Simulation summary

[r²SCAN+D4] monoclinic PtCr2O8 in No. 12: computed bandgap = 0.99 eV
[HSE06] MgAl(HPO4)(PO4)·2H2O in P21: computed bandgap = 7.20 eV
[PBE0] triclinic Zr7Re(P2O7)8 in No. 2: computed bandgap = 4.36 eV
[HSE06] trigonal ordered AuIn0.5Ga0.5O2 in No. 164: computed bandgap = 0.89 eV